DFT results

Within GGA-PBEsol, Fe_Ni (6-fold site) in YNi5 in P6/mmm (doped with 6.67% iron) is found to have a DOS near EF (about ±0.4 eV) of 1.082 states/eV per atom, a spin polarization near the Fermi level of -34.86 %, a total magnetic moment per cell of 6.836 μB and a maximum site-projected spin moment of 2.630 μB.
CaCd3Ge in P4/nmm was studied in rSCAN, where its DOS near EF (about ±0.4 eV) equals 0.379 states/eV per atom.
Within r²SCAN, Bi substituting for Ti in Ti2HfCN2 in Immm (under -0.8% of biaxial strain in the (100) plane (on the ordered crystal's own axes), 25% Bi) is found to have a DOS near EF (about ±0.4 eV) of 0.326 states/eV per atom.
Within AM05, C_i× in TiNb2Al9 in C2/m (supercell of 36 atoms) is found to have a DOS near EF (about ±0.4 eV) of 0.232 states/eV per atom.
Within GGA-PBE, a sheet of FeAsTe3 (remark: doubtful) is found to have a DOS near EF (about ±0.4 eV) of 0.670 states/eV per atom and a spin polarization near the Fermi level of -55.69 %.
Pt3Pd2Ni3Si4 in Pm was studied in optB86b-vdW, where its DOS near EF (about ±0.4 eV) equals 0.212 states/eV per atom.
Si4GeC in Pm was studied in WC, where its DOS near EF (about ±0.4 eV) equals 0.226 states/eV per atom.
A15 Nb3Pt in Pm-3n was studied in GGA-PBEsol (remark: doubtful), where its DOS near EF (about ±0.4 eV) equals 1.028 states/eV per atom.
PdAu2Cu3Sn6 in R3 was studied in WC, where its DOS near EF (about ±0.4 eV) equals 0.342 states/eV per atom.
Within MS2, Au_Ni in RuNiAl2 in Fm-3m (1 in every 8 substituted) is found to have a DOS near EF (about ±0.4 eV) of 0.390 states/eV per atom.
Fe3Pt3SbAs2 in P-62m was studied in GGA-PBEsol, where its DOS near EF (about ±0.4 eV) equals 1.069 states/eV per atom, its spin polarization near the Fermi level equals -58.77 % and its maximum site-projected spin moment equals 2.611 μB.
Within r²SCAN, a sheet of NbW3Te2S2Se4 is found to have a DOS near EF (about ±0.4 eV) of 0.421 states/eV per atom and a mixing enthalpy ΔH_mix with respect to NbW3S4Se4 and NbW3Te4Se4 in the same 2D structure of 8.828 meV atom⁻¹.